Computed values

Crystal, Space group, Method, Remark, Result
C2/c Y2SiO5(20-1) on P-3m1 ZrS2(0001), -, r2SCAN+rVV10, -, work of interfacial separation 0.755 J m-2; minimum atom–atom distance between film and substrate 1.96 Å; interface dipole potential -1.12 eV
WSi2(001) (I4/mmm) deposited on BaSiO3(001) (P212121), -, r2SCAN+rVV10, -, minimum atom–atom distance between film and substrate 1.71 Å; interface dipole potential 2.70 eV
tetragonal Al6MoTi, "P4/mmm, no. 123", r²SCAN, -, bulk modulus 134 GPa
"Zr3GeO8(101) (I-42m) deposited on NiSi3P4(101) (I-42m), coincidence cell 3", -, r2SCAN+rVV10, -, work of interfacial separation 2.04 J m-2; minimum atom–atom distance between film and substrate 1.62 Å; interface dipole potential -1.89 eV
Fm-3m Cu(100) on R-3c PrAlO3(01-12), -, r2SCAN+rVV10, -, minimum atom–atom distance between film and substrate 2.08 Å
InP(110) (F-43m) with a ThNiSn(110) (F-43m) overlayer, -, r2SCAN+rVV10 with HSE06 band edges, -, valence band lineup (film measured from the substrate) 0.691 eV; conduction band lineup (film measured from the substrate) -0.458 eV
SrGd2O4(001) (Pnma) deposited on Ca2SnO4(101) (Pbam), -, r2SCAN+rVV10, -, work of interfacial separation 1.56 J m-2; minimum atom–atom distance between film and substrate 2.17 Å; interface dipole potential 0.983 eV
LaAlO3(10−14) covered by CoAl(110), -, r2SCAN+rVV10, this method failed a lab check: a work of adhesion's change between two substrates, work of separation (WoS) 1.41 J m-2; metal–substrate work of adhesion W_a (not exceeding 2σ_metal) 1.41 J m-2; Young–Dupré contact angle 118 °
"Co2Si(101) (Pnma) deposited on ScSi(010) (Cmcm), coincidence cell 2", -, r2SCAN+rVV10, -, work of interfacial separation 3.25 J m-2; minimum atom–atom distance between film and substrate 2.28 Å; work function difference (film minus the substrate) 2.35 eV
"In(101) (I4/mmm) deposited on K(110) (Im-3m), coincidence cell 3", -, r2SCAN+rVV10, -, work of interfacial separation 0.720 J m-2; minimum atom–atom distance between film and substrate 3.40 Å; work function difference (film minus the substrate) 1.55 eV
Tb2O2Te(101) (I4/mmm) with a Sb2S3(100) (Pnma) overlayer, -, r2SCAN+rVV10 with HSE06 band edges, 4f levels left out, valence band lineup (film measured from the substrate) -1.46 eV; conduction band lineup (film measured from the substrate) -1.43 eV
"InP/Hg0.25Cd0.75S0.8125Te0.1875 heterojunction, strained to InP (110)", -, HSE06 + SOC, -, valence band lineup (first layer measured from the second layer) 0.184 eV; calculated band gap E_g of the first layer 1.38 eV; calculated band gap E_g of the second layer 1.19 eV